crystal; space group; case; method; calculated electronic gap between occupied and empty levels [eV]
In5GaP2As4; P3m1; -; DFT-r2SCAN; 0.123
α-V₂Zn₃O₈; -; Ca_V, 1-in-4 replacement; DFT-r2SCAN; 0.000
AgCuHgSnTe4; I-4; Pd substituting for Cu, 1 in 5; DFT-r2SCAN; 0.000
orthorhombic Eu₂OI₂; Ibam; P_O, 1-in-6 replacement; DFT-PBEsol; 0.000